Task: estimate the r2SCAN+rVV10 result for C8H13NO6 (P21, No. 4).
Answer: elastic constant (C11) 22.4 GPa, elastic constant (C12) 11.0 GPa, elastic constant (C13) 10.2 GPa, elastic constant (C22) 35.2 GPa, elastic constant (C23) 10.2 GPa and elastic constant (C33) 33.5 GPa

Q: What does DFT-r2SCAN give for K2MoO4 (C2/m)?
A: The elastic constant (C44) is 4.6 GPa, the elastic constant (C55) is 8.7 GPa, the elastic constant (C66) is 6.6 GPa, the elastic constant (C15) is 1.3 GPa, the elastic constant (C25) is 2.9 GPa and the elastic constant (C35) is 2.9 GPa.

Task: estimate the DFT-r2SCAN result for BaPtIn (C2/m, No. 12).
Answer: elastic constant (C11) 45.9 GPa, elastic constant (C12) 35.2 GPa, elastic constant (C13) 16.4 GPa, elastic constant (C22) 72.5 GPa, elastic constant (C23) 25.7 GPa and elastic constant (C33) 64.9 GPa

Q: What does r2SCAN+rVV10 give for NiP2Se6 (C2, No. 5)?
A: The elastic constant (C44) is 3.3 GPa, the elastic constant (C55) is 7.8 GPa, the elastic constant (C66) is 27.2 GPa, the elastic constant (C15) is -1.0 GPa, the elastic constant (C25) is -0.7 GPa and the elastic constant (C35) is 0.0 GPa.